Simulation summary

PBEsol predicts that nickel-doped Hf0.5Zr0.5O2, monoclinic P21/c polymorph, 9.38% cation-site substitution, 4.69% of O sites vacant as compensation (stress-free, one quasi-random Zr15Hf14Ni3O61 cell) (remark: not checked against measurements) has a calculated VBM–CBM gap (counting any defect levels) of 0.55 eV.

B2GP-PLYP-D3(BJ)//ωB97X-D3(BJ) gives the gas-phase dissociative ionization e⁻ + BCl3(OMe2) → BCl3⁺ + Me2O + 2 e⁻ (remark: not checked against measurements) a thermodynamic threshold energy at 0 K of 11.92 eV.

r²SCAN on HSE06 geometries predicts that the F_O–As_Si center in α-quartz SiO2 (P3221, #154) (charge +1, spin 1/2, about C1 symmetry, nucleus: O with 2 Si at 1.61 to 1.63 Å, 3.13 Å from the atom with the most spin) (remark: this charge is never the stable one) has a CQ(¹⁷O) of -4.97 MHz and an atomic spin population (Voronoi partitioning) of 0.013 electrons.

PBE0-D3(BJ) predicts that the gas-phase reaction HfCl3(NEt2) → HfCl2(NEt2) + Cl has a d(Hf-Cl) to the leaving ligand in the reactant of 2.338 angstrom, an overall Wiberg-Mayer bond order between the leaving ligand and the rest of the complex of 0.97, a relaxed bond force constant k_relaxed for the bond that dissociates of 230 N/m, a QTAIM charge of the leaving ligand in the reactant of -0.66 e and a vertical electronic dissociation energy (unrelaxed fragments) of 540 kJ/mol.

r²SCAN+rVV10 on rev-vdW-DF2 geometries predicts that an ordered monolayer of the thiol C2H6S (R-SH → RS* + ½ H2, R = ethyl) on bare (111)-oriented copper surface (4.55 molecules per nm², 1 per cell) (remark: not checked against measurements) has a bare-substrate work function of 4.96 eV.

r2SCAN predicts that an N dangling bond (back-bonded to two Si) near the nitrided SiO2/Si(001) interface (1.9 Å into the amorphous SiO2 from interface 2, total charge -1, reaction: N-H + H in a bond of the channel → bare N + H2) (remark: one path at one site in one model; the bonds that change differ from those named; only H's modes are counted; not checked against measurements) has a vibrational zero-point term in the forward activation barrier for ¹H of -0.141 eV, a ΔE_ZPE‡ (forward, D) of -0.100 eV, a ZPE(transition state) − ZPE(final state) for hydrogen of -0.108 eV, a ZPVE correction to the reverse reaction barrier with D of -0.076 eV, a zero-point energy correction to the reaction energy, with hydrogen of -0.033 eV and a zero-point vibrational energy (ZPVE) correction to the energy of reaction, deuterium case of -0.023 eV.

LAK on r²SCAN geometries predicts that an O atom (neighbours Zn at 1.87 Å (which has 4 O), Ga at 1.89 Å (4 O), In at 2.21 Å (6 O); 2.16 Å from the defect) at an O vacancy holding two H (charge 0; as two H on metals; the missing O was bonded to 1 In and 2 Ga; nearest metals Ga at 2.0 Å, Ga at 2.0 Å, In at 2.4 Å, Zn at 2.9 Å and Zn at 3.0 Å) in InGaZnO4 in the amorphous phase (remark: such values missed their lab check; a learned potential made the glass) has a ¹⁷O quadrupole coupling C_Q (eQV_zz/h) of 3.97 MHz and an EFG asymmetry parameter η of 0.17.

HSE06 predicts that B on Ga's site in wurtzite GaN (P63mc) (in its lowest form at each charge) (remark: not checked against measurements) has a ΔEf (q = 0) at a hydrostatic volume change ΔV/V0 = -1.5% of -256 meV, a ΔEf (q = 0) at a hydrostatic volume change ΔV/V0 = +1.5% of 246 meV, a change in defect formation energy at -2% biaxial strain in the (001) plane for charge state 0 of -543 meV, a change in defect formation energy at +2% biaxial strain in the (001) plane for charge state 0 of 489 meV, a change in defect formation energy at -1% strain under uniaxial stress along [100], charge state 0 of -88 meV and a change in defect formation energy at +1% strain under uniaxial stress along [100], charge state 0 of 87 meV.

PBEsol + defect scattering theory gives the point defect V_Al in hexagonal Al3Zr4 (P6/mmm, #191) (remark: not checked against measurements) an orientationally averaged specific residual resistivity (dilute limit) of 15.7 μΩ cm per at.%.

r²SCAN + defect scattering theory predicts that off-center N on the Si site in hexagonal VSi2 (P6222, #180) (remark: not checked against measurements; only the initial slope, as a whole at.% may add far less) has an orientationally averaged specific residual resistivity (dilute limit) of 69.3 μΩ cm per at.%, an a-axis residual resistivity per atomic percent in the dilute limit of 77.9 μΩ cm per at.% and a residual resistivity increase per at.% of defects along [001], dilute limit of 52.0 μΩ cm per at.%.

DD-r²SCAN gives the point defect N_i in monoclinic HfO2 (P21/c, #14) (net spin 1 μB at charge +2 and 0 μB at charge +1) (remark: such values missed their lab check) a reorganization energy in charge state +2, from the optimized geometry of charge state +1 of 1.91 eV, a Huang–Rhys factor in charge state +2, starting from the geometry of charge state +1 of 56, an effective harmonic phonon energy of the q = +2 potential energy curve in the +2/+1 configuration coordinate diagram of 31 meV, a reorganization energy in charge state +1, from the optimized geometry of charge state +2 of 2.13 eV, a Huang–Rhys factor in charge state +1, starting from the geometry of charge state +2 of 41 and an effective harmonic phonon energy of the q = +1 potential energy curve in the +2/+1 configuration coordinate diagram of 49 meV.

r²SCAN+rVV10//rev-vdW-DF2 predicts that PtO* + * → Pt* + O* on Pt(111), with * a surface site (remark: this method puts whole depositions too far uphill) has a reaction energy at infinite separation of the adsorbed species of -0.26 eV.

r2SCAN gives vacancy-mediated migration of Ru in trigonal Ta2N (P-31m, #162) (on Ta's site, paired with a vacancy of Ta) (remark: this method missed its lab check) a diffusion activation energy at constant vacancy concentration of 2.83 eV.

transition-state theory on HSE06-D3(BJ)//r²SCAN+rVV10 with a ωB97M-V cluster correction predicts that the etch step (*Ge)(*GeH)(*Si)Si(OH) + H2O(g) + H2O(g) → (*Ge)(*GeH)Si(OH)2 + *SiH + H2O(g) (H2O breaking the Si-Si back bond, with a second H2O as the proton's relay) on H-terminated Si0.5Ge0.5(100)-(2×1) with one H per dimer atom (at the Si that starts bonded to O at 1.66, Si at 2.36, Ge at 2.41 and Ge at 2.47 Å, whose 2.36 Å bond breaks, 1.22 nm² cell) (remark: r2SCAN+rVV10 missed its lab check on barriers; one random arrangement of the alloy) has a log10 of the rate constant in s⁻¹ for reaction from the adsorbed state at 25 °C of -15.3, a log10 of the rate constant in s⁻¹ for reaction from the adsorbed state at 250 °C of -4.2 and a log10 of the rate constant in s⁻¹ for reaction from the adsorbed state at 600 °C of 1.7.

B3LYP-D4/C-PCM predicts that the first transition state in the aqueous cleavage of the Sc-N bond of Sc(OH)2(H2O)-NHSc(OH)2(H2O) (a cluster model of ScN) by HCl (3 further explicit waters, etchant at 1 mol/L, its parts already together, a path on which the metal first binds the new group; at this point: Sc-Cl forms) has an internuclear distance of the scissile Sc–N bond to the leaving group of 2.178 angstrom, a magnitude of the imaginary wavenumber of 66 cm-1, an interatomic distance r(Sc-Cl) for the developing bond of 3.450 angstrom and an angle between the forming bond and the leaving-group bond of 82 deg.

rev-vdW-DF2 predicts that the reaction NHCHCHNH* → NHCHCHN* + H* on Al/Ni-terminated NiAl(110) has a length of the breaking N-H bond in the transition state of 1.46 angstrom, a modulus of the imaginary harmonic frequency of the transition structure on a rigid slab of 1077 cm-1, a Bader charge on the adsorbate in the transition state (net) of -1.36 e and a zero-point energy correction to the forward activation energy of -0.17 eV.

LDA predicts that tetragonal (P42/nmc) HfO2:Ca with Ca at a cation-site fraction of 6.25% and compensating V_O at an O-site fraction of 3.12% (stress-free, one quasi-random Hf30Ca2O62 cell) (remark: not checked against measurements; the tetragonal cell is distorted, and is tetragonal only on average) has an average high-frequency dielectric constant ε∞ of 5.04.

RPBE on rescaled r²SCAN geometries gives a free-standing 2.35 nm diameter [100] nanowire of Al (Fm-3m) (109 atoms per repeat) (remark: this method missed its lab check on elements' work functions) a workfunction ϕ of 4.14 eV.

RPBE//r²SCAN+rVV10 predicts that the reaction SiH3* + H* → SiH2* + H2(g) (elimination from an adsorbed fragment; the group's H leaves with the other site's H, and its Si atom bonds to that site) at neighbouring atoms of two dimers in one row (Si-SiH3 and Si-H) on otherwise H-covered Si(001)-2×1 (2.36 nm² cell) (remark: not checked against measurements) has a forward activation energy of 3.03 eV and a reverse barrier from the adsorbed products of 1.92 eV.

r2SCAN gives the fcc-Rh(111)/melt-quenched-Ta3SiN2/fcc-Rh(111) stack with a barrier of about 10 Å (mean of 3 small samples, listed from the bottom up, close-packed rows parallel, the two leads aligned) (remark: this method missed its lab check; a learned potential made the glass; the parted faces rebuild) a relaxed work of separation at the weakest unrelaxed cut of 3.38 J/m².

HSE06+D3(BJ)//r²SCAN+rVV10 predicts that a 6-atom Nb cluster on monolayer WSe2 (lowest form found, unreacted with the surface) (remark: the same calculation in r2SCAN+rVV10 missed its lab check) has an energy released per atom when isolated adatoms aggregate into the cluster (positive if exothermic) of 2.40 eV, a per-atom atomisation energy of the adsorbed cluster into gas-phase atoms, leaving the clean slab of 4.34 eV and a reaction energy for dissociation into adsorbed fragments of 4 and 2 atoms of 4.88 eV.

r²SCAN+rVV10 gives Mo(100) + 2.5 F/nm² (adsorbed on the bare surface) (0.79 nm² cell) (remark: a rebuilt layer, which a real surface needn't reach; r2SCAN+rVV10's magnetism here may be an artefact) a pre-modification mean Bader charge of surface Mo that becomes bonded to 1 added F of -0.10 e, a mean net atomic charge (Bader) after modification, surface Mo with 1 added F neighbors of 0.26 e, an initial mean bond distance to back-bonded Mo neighbors, intact bonds, for surface Mo that takes up 1 added F of 2.703 angstrom and an avg. Mo-Mo back bond length, modified surface, intact bonds, surface Mo with 1 added F of 2.777 angstrom.

PBEsol predicts that chlorine substituting for silicon at the Σ3 (111)[1-10] symmetric tilt grain boundary in fluorite NiSi2 (one solute atom per 0.88 nm²) (remark: not checked against measurements) has an energy of the solute at its most stable segregation site minus that on a substitutional site in bulk NiSi2 of -1.80 eV.

r2SCAN gives an O atom (bonded to 1 In and 2 Ga at 1.86 to 2.25 Å) in amorphous In-Ga oxide (In:Ga = 3:1) (defect-free, quenched sample 1) (remark: such values missed their lab check; a learned potential made the glass) a ¹⁷O quadrupole coupling C_Q (eQV_zz/h) of -3.92 MHz and an EFG asymmetry parameter η of 0.44.